Computed values

SrBa3O4 (Amm2) / AM05 / hole effective mass (harmonic mean over directions): 2.039 m0
strontium trisulfide (010) surface (Aea2), 16.1 Å film / r²SCAN / ionization potential (IP): 5.13 eV
RhMnCl6 (C2), 2D form, 1 layer / DFT-LDA / CBM depth below vacuum: 6.19 eV
ReCs3O4 (100) surface (I-42m), 10.1 Å film / MACE-MPA-0 (machine-learned potential) / specific surface energy: 0.27 J m-2